Calculated properties

GaAlTe3 (space group Cc) by Boltzmann equation in r2SCAN+rVV10 => r2SCAN BTE coherent share of κ_lat at 300 K 1.21 %, ratio of maximum to minimum directional lattice thermal conductivity at 300 K from the Boltzmann transport equation with the r2SCAN functional 1.52, lattice contribution to the thermal conductivity along the least conducting axis at 300 K, calculated by solving the BTE with the r²SCAN functional 3.21 W/mK, mean relative spectral width of the phonon modes at 300 K from Boltzmann transport theory at the r²SCAN level 0.91 %, direction-averaged lattice contribution to the thermal conductivity at 300 K from Boltzmann transport theory at the r2SCAN level 4.09 W/mK